| crystal | symmetry | theory | result | experimental value |
|---|---|---|---|---|
| AlPO4 | P21 | r2SCAN+rVV10 | crystal density 2.31 g/cm^3; formation energy ΔE_cp relative to the most competing phases 23 meV/atom; cohesion energy 5.97 eV per atom | AlPO4 (berlinite, P3121): density = 2.618 g/cm³ (calculated from X-ray cell) |
| Ba10HgPtV6O24 | P-3 | r2SCAN+U | crystal density 5.37 g/cm^3; formation energy ΔE_cp relative to the most competing phases 38 meV/atom | - |
| Na4Li7CuP4 | P-43m, No. 215 | r2SCAN+rVV10 | crystal density 2.33 g/cm^3; cohesion energy 2.71 eV per atom | - |
| AgGaGe2AsP3 | P1 | r2SCAN meta-GGA | crystal density 4.78 g/cm^3; formation energy ΔE_cp relative to the most competing phases 44 meV/atom; cohesion energy 3.44 eV per atom | - |
| MgGeN2 | I-42d, No. 122 | r2SCAN meta-GGA | crystal density 4.43 g/cm^3; formation energy ΔE_cp relative to the most competing phases 27 meV/atom; cohesion energy 4.50 eV per atom | MgGeN2 (Pna21): density = 4.41 g/cm³ (X-ray density, X-ray powder diffraction) |
| Ni3W4S8Br6 | P312, No. 149 | r2SCAN+rVV10 | crystal density 6.13 g/cm^3; formation energy ΔE_cp relative to the most competing phases 13 meV/atom; cohesion energy 4.70 eV per atom | - |
| Pb3Sb4O9 | R3c, No. 161 | r2SCAN meta-GGA | crystal density 6.88 g/cm^3; formation energy ΔE_cp relative to the most competing phases 46 meV/atom; cohesion energy 4.08 eV per atom | - |
| CuCrTiS4 | P4122, No. 91 | r2SCAN+rVV10 | crystal density 3.99 g/cm^3; formation energy ΔE_cp relative to the most competing phases -15 meV/atom; cohesion energy 4.75 eV per atom | CuCrTiS4 (spinel, Fd-3m): density = 3.93 g/cm³ (X-ray density) |